Simulation summary

When a Si–Ge defect pair (Si_Al–Ge_Al) in α-Al₂O₃ (charge -2) is calculated with r2SCAN, the Al Bader charge averaged over 2 atoms located 4.6 Å from the center of the defect is 2.52 e and the Al Bader charge averaged over 3 atoms located 5.0 Å from the center of the defect is 2.52 e.